DFT results

crystal & symmetry & case & method & remark & formation energy per kink [meV] & average thermal kink spacing estimated at 25 °C for non-interacting kinks [nm] & average thermal kink spacing estimated at 200 °C for non-interacting kinks [nm] & average thermal kink spacing estimated at 400 °C for non-interacting kinks [nm] \\
\hline
cubic nickel & Fm-3m & kink on the close-packed B-type step (triangular microfacet) on the (111) surface, from the unreconstructed (13 15 7) vicinal surface, kink spacing 8.6 Å, terrace width 7.1 Å & LDA on rescaled PBEsol geometries & the same calculation in r2SCAN+rVV10 missed its lab check & 238 & 1300 & 42 & 7.7 \\
cubic rhodium metal & Fm-3m & kink in the close-packed A ledge with a square microfacet on the (111) surface plane, using the kinked (15 13 23) surface without reconstruction, kink separation 12.0 Å, terraces of width 8.7 Å & RPBE on rescaled PBEsol geometries & the same calculation in r2SCAN+rVV10 missed its lab check; not converged with the slab's thickness or the k-mesh & 181 & 150 & 12 & 3.3 \\
cubic iridium & Fm-3m & kink in a step parallel to the [011] direction on the (100) facet, from the unreconstructed (29 -5 3) vicinal surface, kink spacing 10.8 Å, terrace width 9.8 Å & LDA on rescaled PBEsol geometries & the same calculation in r2SCAN+rVV10 missed its lab check & 322 & 38000 & 360 & 35 \\